DFT results

Crystal & Symmetry & Theory & Result \\
\hline
NaCuCdF6 & P-31c & r²SCAN & total magnetic moment per atom 0.22 μB per atom \\
LaRh8Sr3 & No. 160 & r²SCAN & calculated band gap 0.00 eV \\
FeNiTiZn & No. 216 & r²SCAN & Zn 3d electron count per atom (filled states) 9.9; occupied Zn 3d band center relative to the Fermi level -7.11 eV \\
As4Ba2Sr & No. 43 & r2SCAN+rVV10 & valence-band separation Ev1 − Ev2 0.05 eV \\
Co4IrRh & No. 71 & r²SCAN & worst-axis ρ0λ 11.7 ×10⁻¹⁶ Ω m²; degree of transport spin polarisation 18 % \\
Au7Cu2Pd3 & No. 69 & r²SCAN & worst-axis ρ0λ 11.3 ×10⁻¹⁶ Ω m² \\
Sb2F13 & P-1 & r2SCAN+rVV10 & shear modulus G 6.5 GPa; modulus of elasticity in tension 16.9 GPa; Poisson's ratio ν 0.30; ρ 3.94 g/cm^3; incompressibility K 13.8 GPa; universal anisotropy index (5G_V/GR + KV/KR − 6) 4.4 \\
ClCs2I5Pu & No. 107 & r2SCAN+rVV10 & formation energy -1.61 eV per atom \\
Ga3MgPd4Y2 & No. 115 & r²SCAN & EFG tensor eigenvalue Vzz for Y 3.66 ×10²¹ V/m²; electric field gradient asymmetry η at the yttrium nucleus 0.28; EFG tensor eigenvalue Vzz for Mg -0.77 ×10²¹ V/m²; electric field gradient asymmetry η at the magnesium nucleus 0.00; modulus of the magnesium nuclear quadrupole coupling e²Qq/h 3.72 MHz; highest-frequency Mg NQR line 1.11 MHz \\
RbGaH3 & Imm2 & r²SCAN & conduction-band effective mass 0.77 m₀ \\
Ga4Sn & I4/mmm & r²SCAN & ε1 at 633 nm -43; imaginary part of the dielectric function at 633 nm 35 \\
Ba2Rh3Ir2B4 & Fmmm & r²SCAN & B 2p electron count per atom (filled states) 2.5; occupied B 2p band center relative to the Fermi level -3.74 eV \\
FeLaO4Ra & No. 107 & r²SCAN & mean atomic spin moment of iron including its induced spin density 4.74 μ_B \\
HfTaW4 & No. 216 & r²SCAN & Hf 5d electron count per atom (filled states) 3.0; occupied Hf 5d band center relative to the Fermi level -2.36 eV; Ta 5d electron count per atom (filled states) 3.9; occupied Ta 5d band center relative to the Fermi level -2.27 eV; W 5d electron count per atom (filled states) 5.0; occupied W 5d band center relative to the Fermi level -2.88 eV \\
Pd3SnSr & No. 74 & r²SCAN & λ_dip (reflectance) 620 nm; reflectivity at the dip 48 % \\
Ca2O9Si3Sr & No. 2 & r²SCAN & elastic stiffness constant C24 9.0 GPa; elastic stiffness constant C25 -3.0 GPa; elastic stiffness constant C26 -8.3 GPa; elastic stiffness constant C34 12.3 GPa; elastic stiffness constant C35 2.2 GPa; elastic stiffness constant C36 -1.9 GPa \\